DFT results

* Pca2_1 ZrO2:(La,Si) with 6.25% La and 3.12% Si on the cation sublattice and 1.56% charge-compensating V_O on the O sublattice, stress-free, one Zr29La2SiO63 SQS, homogeneous ferroelectric reversal along the tetragonal-mediated path: r2SCAN+rVV10 (remark: this method missed its lab check; probably an upper bound; real films switch at far lower fields) intrinsic coercive field from the path's steepest slope (forward) 9.5 MV/cm, intrinsic coercive field from the path's steepest slope (backward) 7.2 MV/cm